Calculated properties

When an O atom (bonded to 3 Ga; 2.65 Å from the defect) at an O vacancy holding one H (charge -1; as H on metal; the missing O was bonded to 3 Ga; nearest metals Ga at 1.9 Å, Ga at 1.9 Å, Ga at 2.0 Å, Ga at 2.6 Å and Ga at 3.2 Å) in Ga2O3 in the amorphous phase is calculated with r²SCAN (remark: not checked against measurements; a learned potential made the glass; metals trap two of the electrons; without the cell's charged background, about 0.2 eV higher per unit of positive charge; with the core hole its sign may differ), the initial-state contribution to the O 1s binding energy shift from the average over O atoms in the defect-free film is 0.40 eV and the O 1s binding energy shift without final-state effects, relative to the same atom in the absence of the defect is -0.28 eV. When an O atom (bonded to 3 Ga; 2.66 Å from the defect) at an O vacancy holding one H (charge +1; as H on metal; the missing O was bonded to 3 Ga; nearest metals Ga at 1.9 Å, Ga at 2.0 Å, Ga at 2.3 Å, Ga at 3.4 Å and Ga at 3.4 Å) in a-Ga-Zn-O (cation ratio Ga:Zn = 5:1) is calculated with r²SCAN (remark: not checked against measurements; a learned potential made the glass; without the cell's charged background, about 0.2 eV higher per unit of positive charge; with the core hole its sign may differ), the initial-state contribution to the O 1s binding energy shift from the average over O atoms in the defect-free film is 0.45 eV and the O 1s binding energy shift without final-state effects, relative to the same atom in the absence of the defect is 0.09 eV. When an O atom (bonded to 2 In and 2 Zn; 2.46 Å from the defect) at an O vacancy (charge +2; the missing O was bonded to 3 In and 1 Zn; nearest metals In at 2.1 Å, In at 2.4 Å, In at 2.7 Å, Zn at 2.8 Å and Zn at 3.4 Å) in a-InGaZnO (In:Ga:Zn = 2:1:3) is calculated with r²SCAN (remark: not checked against measurements; a learned potential made the glass; includes a lasting rearrangement of the glass; without the cell's charged background, about 0.2 eV higher per unit of positive charge; with the core hole its sign may differ), the initial-state contribution to the O 1s binding energy shift from the average over O atoms in the defect-free film is -0.17 eV and the O 1s binding energy shift without final-state effects, relative to the same atom in the absence of the defect is 0.00 eV. When an O atom (bonded to 2 In and 1 Ga; to 2 In and 2 Ga without the defect; 2.94 Å from the defect) at an O vacancy holding one H (charge +1; as H on metal; the missing O was bonded to 1 In, 2 Ga and 1 Zn; nearest metals Ga at 1.8 Å, In at 2.3 Å, Ga at 2.8 Å, Zn at 2.9 Å and Zn at 3.2 Å) in a-InGaZnO (In:Ga:Zn = 1:4:1) is calculated with r²SCAN (remark: not checked against measurements; a learned potential made the glass; without the cell's charged background, about 0.2 eV higher per unit of positive charge; with the core hole its sign may differ), the initial-state contribution to the O 1s binding energy shift from the average over O atoms in the defect-free film is -0.31 eV and the O 1s binding energy shift without final-state effects, relative to the same atom in the absence of the defect is -0.38 eV.